* gas-phase dissociation SiF3(OPh) → SiF3 + OPh: B2GP-PLYP-D3(BJ)//ωB97X-D3(BJ) (remark: not checked against measurements; spin-contaminated) dissociation energy at 0 K 4.72 eV
* gas-phase bond fission of SiF(SH) yielding Si(SH) + F: r2SCAN-D4//ωB97X-D3(BJ) (remark: not checked against measurements) dissociation energy at 0 K 6.01 eV
* gas-phase bond fission of HfOCl2 yielding HfCl2 + O: CCSD(T)//ωB97X-D3(BJ) (remark: not checked against measurements; spin-contaminated) dissociation energy at 0 K 7.24 eV
* gas-phase dissociation BMe2(OSiH3) → BMe2 + SiH3O: CCSD(T)//ωB97X-D3(BJ) (remark: not checked against measurements) dissociation energy at 0 K 6.49 eV
* cleavage of the TiF4–AsH3 bond in gas-phase TiF4(AsH3): B2GP-PLYP-D3(BJ)//ωB97X-D3(BJ) (remark: not checked against measurements) dissociation energy at 0 K 0.20 eV
* cleavage of the SnCl(NH2)–NH2 bond in gas-phase SnCl(NH2)2: CCSD(T)//ωB97X-D3(BJ) (remark: not checked against measurements) dissociation energy at 0 K 1.15 eV
* the gas-phase dissociation GaH2(NEtMe) → GaH(NEtMe) + H: r2SCAN-D4//ωB97X-D3(BJ) (remark: not checked against measurements) dissociation energy at 0 K 3.35 eV
* gas-phase bond fission of OCH2CF3 yielding CF3CH2 + O, parent molecule: 2,2,2-trifluoroethoxyl radical: CCSD(T)//ωB97X-D3(BJ) (remark: not checked against measurements) dissociation energy at 0 K 3.81 eV